Calculated properties

- clean Cu2O(111) slab, surface Cu atom (bonded to O, and to Cl of the adsorbate; 0.7 Å below the adsorbate-free surface's top heavy atom; Cu-O 1.85 Å, Cu-adsorbate Cl 2.10 Å) beside reacted SiCl4 (split into Cl3Si (on Cu and O) and Cl (on Cu)), adsorbed at an areal density of 0.81/nm²: PBEsol ΔSCF on r²SCAN+rVV10 geometries (remark: its lab check passed, but had no case like this; another termination may be more stable; the surface is metastable, as it has a lower form; includes a rearrangement of the slab; other products may be lower; less sure for a transition metal in a compound) core-level Cu 2p3/2 binding-energy shift (relative to the substrate's own line) 0.31 eV